DFT results

Task: estimate the PET-OMat-S (machine-learned potential) result for ordered In0.5Ga0.5BN2 in No. 121 (uniaxial strain ε = +1.6% along [001]).
Answer: E_strained − E_unstrained 2.376 meV atom⁻¹ and applied uniaxial stress (σ > 0 for tension) 5.204 GPa

Q: What does PET-OMAD-S (machine-learned potential) give for In2GaBSb2P2 in Pmm2?
A: The longitudinal sound velocity v_l (polycrystalline) is 4.265 km s⁻¹, the transverse sound velocity v_t of the polycrystalline aggregate is 2.183 km s⁻¹ and the θ_D from elastic constants is 253.8 K.

Task: estimate the LDA result for ordered Cs1.5Li1.5Bi in No. 166 (remark: without LO-TO splitting).
Answer: highest Γ-point phonon frequency 438 cm^-1

Q: What does r2SCAN give for RuPdNi2 in No. 123 (remark: doubtful: a missing or small moment may come from starting with too little spin, or none)?
A: The ρ_calc is 10.90 g/cm^3, the average nearest-neighbor distance is 2.567 Å, the unit-cell parameter a is 3.765 Å, the length of lattice vector c is 3.490 Å and the mean Ru-site bond distance (CN = 12) is 2.599 Å.

Task: estimate the rVV10 result for BiGaSb2S6 in No. 160 (remark: doubtful).
Answer: effective mass of electrons 0.23 m_0

Q: What does r2SCAN give for Cs2GeP2 in Ibam (-3.6% biaxial strain in the (100) plane)?
A: The E_strained − E_unstrained is 16.37 meV atom⁻¹ and the average in-plane stress (tensile positive) is -2.151 GPa.

Q: What does PBEsol give for KIrS2 in No. 164 (remark: without LO-TO splitting)?
A: The highest Γ-point phonon frequency is 344 cm^-1.

Q: What does HSE06 give for zircon-type GdVO4?
A: The calculated energy gap is 4.55 eV.

Task: estimate the PBEsol result for ordered Ga0.5Al0.5Sb0.75As0.25 in No. 25.
Answer: transverse sound velocity v_t of the polycrystalline aggregate 2.545 km s⁻¹ and θ_D from elastic constants 279.6 K

Q: What does optB86b-vdW give for MgCuGa in No. 189 (with the lattice vectors of MgCuAl)?
A: The density of states N(E) averaged over approximately E_F ± 0.2 eV is 0.336 states/eV per atom.

Task: estimate the r2SCAN result for LaNiCuGa in No. 160 (uniaxial strain ε = +1.5% along [1-100]).
Answer: calculated energy gap 0.00 eV

Task: estimate the HSE06+BSE result for Ba3Ta2O8 in No. 166.
Answer: refractive index n at 589 nm with electron-hole interaction 1.965

Task: estimate the r2SCAN result for Ge3Si in Pmma (+3% biaxial strain in the (010) plane, other dimensions held).
Answer: E_strained − E_unstrained 23.02 meV atom⁻¹ and average in-plane stress (tensile positive) 5.213 GPa

Q: What does PET-MAD-S 1.6 (machine-learned potential) give for InAlAsSb in P2221?
A: The enthalpy of formation is -0.33 eV/atom.

Task: estimate the PET-OMAD-S (machine-learned potential) result for ordered Cd0.5Zn0.5Se0.5Te0.5 in No. 160 (-0.8% (10-10) biaxial strain).
Answer: volume per atom 27.8 A^3/atom

Task: estimate the HSE06 result for Ba3P2O2Se6 in P-3m1 (+1.5% biaxial strain in the (0001) plane).
Answer: calculated energy gap 2.00 eV